Simulation summary

When Pb3Y (Pm-3m) (cell and coordinates from the r²SCAN meta-GGA) is calculated with PBEsol + Boltzmann transport with a constant mean free path (remark: not checked against measurements), the relative resistivity change in a transverse magnetic field (orbital effect, averaged over three axes, B times mean free path of 100 T nm) is 3.1 %, the relative resistivity change in a transverse magnetic field (orbital effect, averaged over three axes, B times mean free path of 1000 T nm) is 54 %, the orbital Δρ∥/ρ0 averaged over three axes at Bℓ = 100 T·nm is 2.3 % and the orbital Δρ∥/ρ0 averaged over three axes at Bℓ = 1000 T·nm is 36 %.

When sodium thallide (NaTl) (P6_3/mmc) (cell and coordinates from the r²SCAN meta-GGA) is calculated with r2SCAN + SOC + Boltzmann transport with a constant mean free path (remark: not checked against measurements; its Fermi surface is small, so slight doping could change this greatly), the relative resistivity change in a transverse magnetic field (orbital effect, averaged over three axes, B times mean free path of 100 T nm) is 6.5 %, the relative resistivity change in a transverse magnetic field (orbital effect, averaged over three axes, B times mean free path of 1000 T nm) is 270 %, the orbital Δρ∥/ρ0 averaged over three axes at Bℓ = 100 T·nm is 1.4 % and the orbital Δρ∥/ρ0 averaged over three axes at Bℓ = 1000 T·nm is 17 %.

We ran r2SCAN + Boltzmann transport with a constant mean free path on Sn4NiLu (Cmmm) (at the r2SCAN equilibrium geometry, lattice constants ordered a < c < b) (remark: not checked against measurements) and found that its relative resistivity change in a transverse magnetic field (orbital effect, averaged over three axes, B times mean free path of 100 T nm) is 6.3 %, its relative resistivity change in a transverse magnetic field (orbital effect, averaged over three axes, B times mean free path of 1000 T nm) is 120 %, its orbital Δρ∥/ρ0 averaged over three axes at Bℓ = 100 T·nm is 2.7 % and its orbital Δρ∥/ρ0 averaged over three axes at Bℓ = 1000 T·nm is 29 %.

We ran PBEsol + Boltzmann transport with a constant mean free path on Au5Sr (P6/mmm) (cell and coordinates from the r²SCAN meta-GGA) (remark: not checked against measurements) and found that its relative resistivity change in a transverse magnetic field (orbital effect, averaged over three axes, B times mean free path of 100 T nm) is 3.1 %, its relative resistivity change in a transverse magnetic field (orbital effect, averaged over three axes, B times mean free path of 1000 T nm) is 62 %, its orbital Δρ∥/ρ0 averaged over three axes at Bℓ = 100 T·nm is 1.6 % and its orbital Δρ∥/ρ0 averaged over three axes at Bℓ = 1000 T·nm is 27 %.

We ran HSE06 + Boltzmann transport with a constant mean free path on antiperovskite AlY3C (cell and coordinates from the r²SCAN meta-GGA) (remark: not checked against measurements; its Fermi surface is small, so slight doping could change this greatly) and found that its relative resistivity change in a transverse magnetic field (orbital effect, averaged over three axes, B times mean free path of 100 T nm) is 6.5 %, its relative resistivity change in a transverse magnetic field (orbital effect, averaged over three axes, B times mean free path of 1000 T nm) is 220 %, its orbital Δρ∥/ρ0 averaged over three axes at Bℓ = 100 T·nm is 1.4 % and its orbital Δρ∥/ρ0 averaged over three axes at Bℓ = 1000 T·nm is 11 %.

When RuScGe (P-62m) (cell and coordinates from the r²SCAN meta-GGA) is calculated with HSE06 + Boltzmann transport with a constant mean free path (remark: not checked against measurements), the relative resistivity change in a transverse magnetic field (orbital effect, averaged over three axes, B times mean free path of 100 T nm) is 1.1 %, the relative resistivity change in a transverse magnetic field (orbital effect, averaged over three axes, B times mean free path of 1000 T nm) is 39 %, the orbital Δρ∥/ρ0 averaged over three axes at Bℓ = 100 T·nm is 0.60 % and the orbital Δρ∥/ρ0 averaged over three axes at Bℓ = 1000 T·nm is 15 %.

We ran LAK + Boltzmann transport with a constant mean free path on CoYC2 (Amm2) (crystal structure from r²SCAN, cell edges a, b, c in order of increasing length) (remark: not checked against measurements) and found that its relative resistivity change in a transverse magnetic field (orbital effect, averaged over three axes, B times mean free path of 100 T nm) is 1.2 %, its relative resistivity change in a transverse magnetic field (orbital effect, averaged over three axes, B times mean free path of 1000 T nm) is 36 %, its orbital Δρ∥/ρ0 averaged over three axes at Bℓ = 100 T·nm is 0.51 % and its orbital Δρ∥/ρ0 averaged over three axes at Bℓ = 1000 T·nm is 12 %.

When PtZr6Sb2 (P-62m) (cell and coordinates from the r²SCAN meta-GGA) is calculated with r2SCAN + Boltzmann transport with a constant mean free path (remark: not checked against measurements), the relative resistivity change in a transverse magnetic field (orbital effect, averaged over three axes, B times mean free path of 100 T nm) is 1.0 %, the relative resistivity change in a transverse magnetic field (orbital effect, averaged over three axes, B times mean free path of 1000 T nm) is 41 %, the orbital Δρ∥/ρ0 averaged over three axes at Bℓ = 100 T·nm is 0.58 % and the orbital Δρ∥/ρ0 averaged over three axes at Bℓ = 1000 T·nm is 22 %.